Computed values

When orthorhombic Ga2YN3 (space group Cmc21) is calculated with r2SCAN meta-GGA, the ΔE_f is -0.98 eV/atom.
We ran r2SCANh on rhombohedral TaInO3 (space group R3m) and found that its average volume per atom is 13.3 Å³/atom.
We ran phonons alone in r2SCAN, at 300 K on tetragonal Al4Zn3CaLi (space group P4/mmm) (spin-orbit: if heavy) and found that its phonon-limited electrical resistivity at room temperature (r2SCAN, including any spin-orbit correction) is 16.83 μΩ cm and its r2SCAN electron mean free path at room temperature, including any spin-orbit correction is 10.9 nm.
When monoclinic HgCu2SiSe3S (space group Cm) is calculated with Meep, on r2SCAN with the gap of HSE06, the extinction ratio of the wire grid at 365 nm is 11.2 dB and the transmittance of the wire-grid polariser at a wavelength of 365 nm is 79 %.
We ran r2SCAN+U, Reuss's bound at 300 K on monoclinic Ti2CuO5 (space group C2/c) and found that its bulk modulus at room temperature (Reuss average, r2SCAN+U) is 165.4 GPa.
When trigonal Ni8Mg5O13 (space group P3) (temperature: 300) is calculated with Boltzmann equation in PET-OMat, on a structure that the potential relaxed and DFT didn't (remark: without scattering by spins), the lattice thermal conductivity κ_b at room temperature from BTE calculations with an ML potential is 8.89 W m⁻¹ K⁻¹ and the lattice contribution to the c-axis thermal conductivity at room temperature from Boltzmann transport theory with a machine learning potential (MLP) is 12.88 W m⁻¹ K⁻¹.
When orthorhombic BeB2CN4 (space group Pmmn) is calculated with Boltzmann equation in the hybrid HSE06+D3 (remark: relaxed again to a b axis 18% shorter than its try's), the highest-to-lowest directional ratio of lattice thermal conductivity κ_l at room temperature obtained by solving the BTE with HSE06 is 27.93, the relative coherence contribution to the lattice thermal conductivity at room temperature (BTE, HSE06) is 0.90 %, the HSE06-BTE average phonon linewidth normalized by frequency at room temperature is 0.65 %, the smallest principal value of the HSE06 BTE lattice thermal conductivity tensor at room temperature is 3.89 W m⁻¹ K⁻¹ and the directionally averaged HSE06 κ_L at room temperature is 72.7 W m⁻¹ K⁻¹.
We ran r2SCAN meta-GGA on the (0001) face of trigonal barium antimonate (space group P-31m) and found that its ionization energy is 4.64 eV.
When scheelite-type rubidium pertechnetate (space group I41/a) is calculated with HSE06 hybrid DFT, the calculated band gap E_g is 4.93 eV.
When Na2InAlTe4 (space group I-4) is calculated with r2SCAN+rVV10, the average volume per atom is 35.0 Å³/atom.
We ran r2SCAN+U on BaCoTeO6 (space group P312) (remark: without scattering by spins) and found that its κ_ph,a (300 K, r2SCAN+U BTE) is 8.32 W m⁻¹ K⁻¹, its b-axis κ_L at room temperature from the phonon BTE with r2SCAN+U is 6.97 W m⁻¹ K⁻¹, its κ_L along c at room temperature (r2SCAN+U, phonon BTE) is 4.32 W m⁻¹ K⁻¹, its lattice thermal conductivity along the most conductive direction at room temperature (BTE, r2SCAN+U) is 8.32 W m⁻¹ K⁻¹ and its r2SCAN+U BTE mean phonon thermal conductivity at room temperature neglecting phonon-isotope scattering is 6.59 W m⁻¹ K⁻¹.
When orthorhombic CdBa2Se3 (space group Pnma) is calculated with r2SCAN+rVV10, the shear modulus μ is 22 GPa and the elastic modulus (E) is 57 GPa.
We ran r2SCAN meta-GGA on the (011) face of monoclinic SnBaP2S6 (space group P21) and found that its γ_surf is 0.23 J/m2.
When orthorhombic GeSiB6 (space group Imma) is calculated with HSE06 hybrid DFT, the average volume per atom is 10.3 Å³/atom.
When trigonal CaAs2O6 (space group P-31m) is calculated with r2SCAN+rVV10, the crystallographic density D_x is 4.64 g/cm³, the energy relative to competing phases is -84 meV per atom and the cohesive energy is 4.83 eV/atom.
When the (120) face of orthorhombic Ga2InS3 (space group Pnnm) is calculated with r2SCAN+rVV10 (remark: may be polar), the γ_surf is 0.65 J/m2.